Computed values

Formula	Symmetry	Method	Result
CsPbMgCl6	P312, #149	r2SCAN+rVV10	Pb spin moment magnitude (with SOC) 0.19 μB
ZnVTeO6	C2/c, #15	r2SCAN	V spin moment magnitude (with SOC) 0.77 μB; total spin magnetic moment with spin-orbit coupling 1.00 μB per formula unit
Li3PdPu2Se6	C2/m, #12	r2SCAN	Pd spin moment magnitude (with SOC) 0.35 μB; Pu spin moment magnitude (with SOC) 4.55 μB
AmTa4O11	P6322, #182	r2SCAN	Am spin moment magnitude (with SOC) 5.83 μB; total spin magnetic moment with spin-orbit coupling 6.75 μB per formula unit